Computed values

P for Si in the film (site 1, with 2 Ge and 2 Si as neighbours) at a contact of amorphous Ti0.50(Si,Ge)0.50 on Si0.5Ge0.5, sample 11 by r2SCAN (our DFT code, on VASP's structure) => segregation energy from the bulk -1.04 eV, shift of the electron barrier -0.114 eV
As-on-Si defect in atomic layer 4 (site 4, next to 4 Si atoms) of the Si/amorphous Ti0.50Si0.50 junction, sample 14 by HSE06 (our DFT code, unrelaxed) => segregation energy from the bulk -0.223 eV, shift of the electron barrier -0.672 eV